[HISS] Ga dangling bond (backed by three As) with added OH near the interface of HfO2 on GaAs(110), 0.9 Å into the GaAs from interface 2, the lower (110) face of GaAs against HfO2 (remark: one site in one model; the site was built around H, so may be tight; a lower structure may be missing; the passivant also bonds to other atoms; not checked against measurements): ΔE_rxn for passivation against O2 and H2 molecules at a mid-gap EF of GaAs (negative exothermic) = -3.81 eV, passivation reaction energy (negative if exothermic) from H2O, releasing 1/2 H2, Fermi level at mid-gap of GaAs = -1.05 eV